DFT results

formula & symmetry & case & method & remark & result \\
\hline
PdF3 & P321 & (10-10) surface, 6.3 Å film & r2SCAN+SOC & - & VBM depth below vacuum 8.19 eV \\
AlInN3Sc & P2/m & lead on the aluminum site, sublattice concentration 1/4 & PBEsol & - & ΔE_sub 4.76 eV \\
Ge5S2Se2Te & Cm & neutral vacant germanium site (next to 1 S, 3 Se and 2 Te), 30-atom cell, chemical potentials of the pure elements & HSE06 & doubtful: it includes the strain energy of another functional's geometry & energy of formation 0.13 eV \\
WAlO4 & Cmmm & Si substituting for O (next to 1 Al and 2 W), 6.25% Si & r2SCAN & doubtful: the average over energy may be far from the value at the Fermi level itself, and can even change the other way & density of states within about 0.4 eV of the Fermi energy 0.082 states/eV per atom \\